Computed values

When thermal ALD of WSi2 on Si-terminated tetragonal WSi2(112) from WF6, then SiH3CH3 (doses: 10 Pa for 2 s then 100 Pa for 10 s, with 5 s purges) is calculated with a mean-field microkinetic model on RPBE//rev-vdW-DF2 (worse than guessing on published processes) (remark: this model missed its lab check; some by-products' volatility is assumed; saturation is unsure, as dense layers rebuild the surface; no growth of WSi2; that may be false, as this functional puts deposition too far uphill; not yet steady), the net Si growth per cycle (100 °C) is 0.00 atoms/nm², the net W growth per cycle (100 °C) is 0.00 atoms/nm², the net Si growth per cycle (200 °C) is -0.0088 atoms/nm², the net W growth per cycle (200 °C) is 0.00 atoms/nm², the net Si growth per cycle (300 °C) is -0.095 atoms/nm² and the net W growth per cycle (300 °C) is 0.051 atoms/nm².

When thermal ALD of TiSi2 on Si-terminated C54-TiSi2(111) from Ti(N(CH3)2)2Cl2, then SiH3CH3 (doses: 10 Pa for 2 s then 100 Pa for 10 s, with 5 s purges) is calculated with a mean-field microkinetic model on r²SCAN+rVV10//rev-vdW-DF2 (worse than guessing on published processes) (remark: this model missed its lab check; growth from the precursor alone may be false; the model has no sink for the precursor's carbon, so any that stays limits growth; saturation is unsure, as dense layers rebuild the surface; no growth of TiSi2, with solid SiC favoured; that may be false, as this functional puts deposition too far uphill), the net Si growth per cycle (100 °C) is 0.00 atoms/nm² and the net Ti growth per cycle (100 °C) is 0.00 atoms/nm².